## NaCaPt4 (space group F-43m)
r²SCAN results
ρ_calc: 12.90 g/cm3
signed distance to the hull of all other phases (positive above): -25 meV atom⁻¹
cohesion energy: 5.10 eV per atom
density of states at the Fermi energy: 0.31 per eV per atom

## Be2GeSiP4(100) (space group #82)
r²SCAN results
surface energy σ: 1.2 J m-2